Simulation summary

Crystal, Functional, ΔHr at 298 K [eV]
the reaction IrCl(CO)3(g) + 1/4 [AlH(CH3)2]2(g) → Ir(s) + 1/2 Al(CH3)Cl2(g) + 3 CO(g) + 1/2 CH4(g), CCSD(T) with measured sublimation enthalpies, 0.02